trigonal GeSb₄Te₇, p-type transport by r²SCAN + spin-orbit coupling (remark: The undoped crystal's own electrons and holes change the coefficient by 10 μV/K or more up to 10¹⁸ per cm³ at 300 K, up to 10¹⁹ at 600 K and up to 10²⁰ at 900 K, and the second set's often at heavier doping and lower temperature too. Those values hang on the gap, and on giving electrons and holes the same relaxation time. r2SCAN usually makes a gap too narrow. HSE06 gives these bands a gap of 0.10 eV) -> highest power factor over relaxation time (600 K) 34 ×10¹⁰ W/(m K² s), highest power factor over relaxation time (900 K) 42 ×10¹⁰ W/(m K² s)
zinc titanium oxide (Zn₂Ti₃O₈) (P4₃32, cubic), p-type transport by HSE06 + spin-orbit coupling -> highest power factor over relaxation time (600 K) 19 ×10¹⁰ W/(m K² s), highest power factor over relaxation time (900 K) 20 ×10¹⁰ W/(m K² s)